crystal & space group & theory & formation energy [eV/atom] \\
\hline
RbBaMoF6 & P-31c & r2SCAN+U & -3.29 \\
SrGa4Sn4 & P42/nmc & r²SCAN & -0.10 \\
K2CrPN4 & I-4 & r²SCAN & -0.60 \\
Rb2GeCl6 & Fm-3m & r2SCAN+rVV10 & -1.71 \\
V2Ru & I4/mmm & r²SCAN & -0.38 \\
LaRuPN & P4/nmm & r²SCAN & -1.35 \\
Ta4Co4Ir5 & I4/m & r²SCAN & -0.44 \\
K2W2O7 & P21/c & r²SCAN & -2.40 \\
Ta2Cr4C3As3 & C2/c & r²SCAN & -0.28 \\
Y3Ga5HfO14 & P321 & r²SCAN & -2.87 \\
Rb2AgYF6 & P21/c & r²SCAN & -3.19 \\
La2Bi4O9 & P-3c1 & r²SCAN & -2.03 \\